When yttrium replacing rhodium in orthorhombic rhodium silicide in Pnma (Δμi ≤ 0 and vacancy E_f ≥ 0 as the only bounds on the rich limits, no limits from other compounds) is calculated with RPBE on r2SCAN geometries (remark: not checked against measurements; may not be converged with the cell's size), the dissolution energy of Y from bulk Y (Rh-rich) is 2.50 eV and the dissolution energy of Y from bulk Y (Si-rich) is 0.92 eV.
We ran rev-vdW-DF2 on r2SCAN+rVV10 geometries on one Ne atom in MgAl2O4 (amorphous) (energetically preferred site in one glass model, centered 2.46 Å from the nearest atom of the unperturbed network, closest approach Ne–Al at 2.51 Å) (remark: not checked against measurements; a learned potential made the glass) and found that its solution energy (relative to the free gas, negative if bound) is 0.59 eV.
We ran r²SCAN on interstitial B in Ti2CN in I41/amd (most stable site, B next to 1 N and 2 C and 1 Ti, B taken from B2H6 with release of H2) (remark: not checked against measurements) and found that its dissolution energy neglecting zero-point vibrations is 3.87 eV and its E_sol (with ZPE) is 3.58 eV.
We ran HSE06 on r2SCAN geometries on an extra Sr atom in amorphous AlN (charge 0, mean over cells' lowest sites) (remark: not checked against measurements; a learned potential made the glass; the glass settled further in some cells) and found that its solution energy relative to an isolated Sr atom is -0.38 eV.
We ran HSE06 on r2SCAN geometries on an extra Ti atom in organosilicate glass (SiCOH) with one methyl group to each Si (charge +1, Fermi level at mid-gap, mean over cells' lowest sites) (remark: not checked against measurements; the glass is a bond-switching model) and found that its solution energy relative to an isolated Ti atom is -2.86 eV.
When lanthanum replacing aluminum in cubic platinum dialuminide in Fm-3m is calculated with optB86b-vdW on r2SCAN geometries (remark: not checked against measurements; may not be converged with the cell's size), the La impurity formation energy, referenced to bulk La and bulk Al is 1.41 eV.
We ran PBE0-D3(BJ) on r2SCAN+rVV10 geometries on one Ne atom in MgSiO3 (amorphous) (energetically preferred site in one glass model, centered 2.7 Å from the nearest atom of the unperturbed network, closest approach Ne–O at 2.83 Å) (remark: not checked against measurements; a learned potential made the glass; bonds of the glass change; counted from a lower form of the glass) and found that its solution energy (relative to the free gas, negative if bound) is -0.05 eV.
We ran RPBE on r2SCAN geometries on K on Si's site in Pd2Si in P-62m (the lowest of the inequivalent sites, rich limits set by the pure elements or spontaneous vacancies, ignoring other compounds) (remark: not checked against measurements) and found that its dissolution energy of K from bulk K (Pd-rich) is 1.44 eV and its dissolution energy of K from bulk K (Si-rich) is 3.42 eV.
When Sn on Zr's site in ZrC in Fm-3m (rich limits set by the pure elements or spontaneous vacancies, ignoring other compounds) is calculated with r²SCAN (remark: not checked against measurements), the dissolution energy of Sn from bulk Sn (Zr-rich) is 4.83 eV and the dissolution energy of Sn from bulk Sn (C-rich) is 3.68 eV.
We ran HSE06 on r2SCAN geometries on an interstitial Ca atom in phosphosilicate glass with P/Si ratio 1/8 (net charge +1, Fermi energy at midgap, cell average over ground-state sites) (remark: not checked against measurements; the glass is a bond-switching model; charge or spin leaves the guest in some cells) and found that its solution energy relative to an isolated Ca atom is -3.26 eV.
When Mo on Zr's site in ZrSi2 in Cmcm (rich limits set by the pure elements or spontaneous vacancies, ignoring other compounds) is calculated with PBEsol on r2SCAN geometries (remark: not checked against measurements), the dissolution energy of Mo from bulk Mo (Zr-rich) is 2.18 eV and the dissolution energy of Mo from bulk Mo (Si-rich) is -0.10 eV.
We ran PBEsol on r2SCAN geometries on an extra Fe atom in organosilicate glass (SiCOH) with two methyl groups to three Si (charge -1, Fermi level at mid-gap, mean over cells' lowest sites) (remark: not checked against measurements; the glass is a bond-switching model) and found that its solution energy with bulk iron as the reference state is 6.04 eV and its solution energy relative to an isolated Fe atom is 0.38 eV.
When one HF molecule in amorphous Si40O70 cell representing SiOₓ at x = 1.75 (energetically preferred site in one glass model, centered 2.53 Å from the nearest atom of the unperturbed network, closest approach H–O at 1.64 Å) is calculated with rev-vdW-DF2 on r2SCAN+rVV10 geometries (remark: not checked against measurements; the glass is a bond-switching model), the solution energy (relative to the free gas, negative if bound) is -0.46 eV.
When interstitial O in Ti2AlN in P63/mmc (most stable site, O next to 3 Al and 2 Ti, O taken from H2O with release of H2) is calculated with r²SCAN (remark: not checked against measurements), the dissolution energy neglecting zero-point vibrations is -1.29 eV and the E_sol (with ZPE) is -1.52 eV.
When cadmium replacing tantalum in tetragonal TiTaN2 (titanium tantalum nitride) in I4_1/amd (ordered phase of the alloy) is calculated with RPBE on r2SCAN geometries (remark: not checked against measurements), the Cd impurity formation energy, referenced to bulk Cd and bulk Ta is 3.72 eV.
When Re on Si's site in Ni3Si in Pm-3m is calculated with optB86b-vdW on r2SCAN geometries (remark: not checked against measurements), the Re impurity formation energy, referenced to bulk Re and bulk Si is 2.19 eV.
We ran optB86b-vdW on r2SCAN geometries on germanium replacing titanium in hexagonal pentatitanium trisilicide in P6_3/mcm (lowest-energy inequivalent site) (remark: not checked against measurements) and found that its Ge impurity formation energy, referenced to bulk Ge and bulk Ti is 2.07 eV.
When a sodium interstitial in cubic nickel disilicide in Fm-3m is calculated with optB86b-vdW on r2SCAN geometries (remark: not checked against measurements), the E_sol(Na) vs. bulk Na is 2.99 eV.
We ran r2SCAN on r2SCAN+rVV10 geometries on one triplet O2 molecule in TiSi2O6 (amorphous) (energetically preferred site in one glass model, centered 3.2 Å from the nearest atom of the unperturbed network, closest approach O–Ti at 2.95 Å) (remark: not checked against measurements; a learned potential made the glass; bonds of the glass change; the search can miss sites where the gas takes an electron or reacts) and found that its solution energy (relative to the free gas, negative if bound) is -0.10 eV.
When Cu on Nb's site in NbSi2 in P6222 (rich limits set by the pure elements or spontaneous vacancies, ignoring other compounds) is calculated with RPBE on r2SCAN geometries (remark: not checked against measurements), the dissolution energy of Cu from bulk Cu (Nb-rich) is 3.19 eV and the dissolution energy of Cu from bulk Cu (Si-rich) is 1.61 eV.
When gallium replacing nitrogen in trigonal diniobium nitride in P-31m (lowest-energy inequivalent site, rich limits bounded by the elemental phases or spontaneous vacancy formation, competing compounds not considered) is calculated with RPBE on r2SCAN geometries (remark: not checked against measurements), the dissolution energy of Ga from bulk Ga (Nb-rich) is 2.90 eV and the dissolution energy of Ga from bulk Ga (N-rich) is 5.34 eV.
We ran r²SCAN on the V_N–B complex in trigonal divanadium nitride in P-31m (most stable of the inequivalent N sites, B next to 6 V, N vacancy formation counted, references α-rhombohedral B and pure N) (remark: not checked against measurements) and found that its dissolution energy neglecting zero-point vibrations is 2.17 eV.
When an extra Hf atom in amorphous Ta4N (relaxed from the largest voids, mean over sites) is calculated with RPBE on r2SCAN geometries (remark: not checked against measurements; a learned potential made the glass), the solution energy with bulk hafnium as the reference state is 0.14 eV.
When one Ar atom in amorphous Si44O66 cell representing SiOₓ at x = 1.5 (energetically preferred site in one glass model, centered 3.1 Å from the nearest atom of the unperturbed network, closest approach Ar–O at 3.13 Å) is calculated with PBE0-D3(BJ) on r2SCAN+rVV10 geometries (remark: not checked against measurements; the glass is a bond-switching model), the solution energy (relative to the free gas, negative if bound) is -0.21 eV.